First-principles data

| formula | case | method | remark | tail tilt angle θ from the surface normal [degrees] |
|---|---|---|---|---|
| 4H-SiC(0001) with one OH on every top-layer Si atom | ordered monolayer of the aminosilane C8H21NSi (O-H* + R-SiMe2(NMe2) → O-SiMe2R* + HNMe2, R = butyl), 2.44 molecules per nm², 1 per cell | rev-vdW-DF2 | this kind of calculation missed its lab check; on the hexagonally stacked one of this polytype's two terraces; such tilts were far too large | 55 |
| bare anatase TiO2(101) | ordered monolayer of the alcohol C10H5F17O (R-OH → RO* + H*, R = 1H,1H,2H,2H-perfluorodecyl, H* on a surface anion), 2.58 molecules per nm², 1 per cell | rev-vdW-DF2 | this kind of calculation missed its lab check; such tilts were far too large; protons moved, so the layer isn't quite the equation's product | 52 |
| clean Cu(100) | ordered monolayer of the phosphonic acid C6H6F9O3P (R-PO(OH)2 → RPO3H* + ½ H2, R = 1H,1H,2H,2H-perfluorohexyl), 2.25 molecules per nm², 1 per cell | rev-vdW-DF2 | this kind of calculation missed its lab check; such tilts were far too large | 56 |
| clean Al(111) | ordered monolayer of the carboxylic acid C12H24O2 (R-COOH → RCOO* + ½ H2, R = undecyl), 3.63 molecules per nm², 1 per cell | rev-vdW-DF2 | this kind of calculation missed its lab check; such tilts were far too large | 49 |
| clean Ni(111) | ordered monolayer of the phosphonic acid C6H7O3P (R-PO(OH)2 → RPO3H* + ½ H2, R = phenyl), 3.21 molecules per nm², 1 per cell | rev-vdW-DF2 | this kind of calculation missed its lab check; such tilts were far too large | 48 |
| uncoated Cu2O(111) substrate | ordered monolayer of the carboxylic acid C8H8O2 (R-COOH → RCOO* + H*, R = benzyl, H* on a surface anion), 3.23 molecules per nm², 1 per cell | rev-vdW-DF2 | this kind of calculation missed its lab check; such tilts were far too large; a non-stoichiometric surface may be more stable; protons moved, so the layer isn't quite the equation's product; includes a rearrangement of the surface | 55 |
| clean Ag(111) | ordered monolayer of the thiol C7H8S (R-SH → RS* + ½ H2, R = benzyl), 3.47 molecules per nm², 1 per cell | rev-vdW-DF2 | this kind of calculation missed its lab check; without the metal adatoms that real thiolates bind; such tilts were far too large | 66 |
| clean W(110) | ordered monolayer of the thiol C18H38S (R-SH → RS* + ½ H2, R = octadecyl), 3.54 molecules per nm², 1 per cell | rev-vdW-DF2 | this kind of calculation missed its lab check; such tilts were far too large | 52 |
| bare Au(111) | ordered monolayer of the carboxylic acid C11H5F17O2 (R-COOH → RCOO* + ½ H2, R = 1H,1H,2H,2H-perfluorodecyl), 2.29 molecules per nm², 1 per cell | rev-vdW-DF2 | this kind of calculation missed its lab check; such tilts were far too large; without the herringbone reconstruction | 58 |
| rutile GeO2, clean (110) surface | ordered monolayer of the alcohol C8H18O (R-OH → RO* + H*, R = octyl, H* on a surface anion), 2.8 molecules per nm², 1 per cell | rev-vdW-DF2 | this kind of calculation missed its lab check; sensitive to the slab's thickness; such tilts were far too large | 60 |
| clean Co(0001) | ordered monolayer of the carboxylic acid C12H22O2 (R-COOH → RCOO* + ½ H2, R = undec-10-enyl), 4.76 molecules per nm², 1 per cell | rev-vdW-DF2 | this kind of calculation missed its lab check; such tilts were far too large | 32 |
| uncoated AlN(10-10) substrate | ordered monolayer of the thiol C10H5F17S (R-SH → RS* + H*, R = 1H,1H,2H,2H-perfluorodecyl, H* on a surface anion), 3.24 molecules per nm², 1 per cell | rev-vdW-DF2 | this kind of calculation missed its lab check; such tilts were far too large | 38 |
| bare monoclinic HfO2(001) | ordered monolayer of the phosphonic acid C4H11O3P (R-PO(OH)2 → RPO3H* + H*, R = butyl, H* on a surface anion), 3.79 molecules per nm², 1 per cell | rev-vdW-DF2 | this kind of calculation missed its lab check; such tilts were far too large; includes a rearrangement of the surface | 38 |
| clean Pt(111) | ordered monolayer of the sulfonic acid C10H5F17O3S (R-SO3H → RSO3* + ½ H2, R = 1H,1H,2H,2H-perfluorodecyl), 2.5 molecules per nm², 1 per cell | rev-vdW-DF2 | this kind of calculation missed its lab check; such tilts were far too large | 51 |
| clean Ir(111) | ordered monolayer of the amine C4H11N (R-NH2 → RNH2*, R = butyl), 3.93 molecules per nm², 1 per cell | rev-vdW-DF2 | this kind of calculation missed its lab check; such tilts were far too large | 54 |
| clean Mo(110) | ordered monolayer of the thiol C11H25NS (R-SH → RS* + ½ H2, R = 11-aminoundecyl), 4.77 molecules per nm², 1 per cell | rev-vdW-DF2 | this kind of calculation missed its lab check; such tilts were far too large | 34 |